Formula	Case	Functional	Remark	Core-level Y 3d binding-energy shift (relative to Y on Zr's site at charge -1) [eV]
monoclinic ZrO2	defect pair of an Y substitutional on Zr and a Ta substitutional on Zr, charge 0, atom: Y with 7 O at 2.16 to 2.33 Å, part of the defect	PBEsol ΔSCF on r2SCAN geometries	such values missed their lab check, which had only other elements	0.24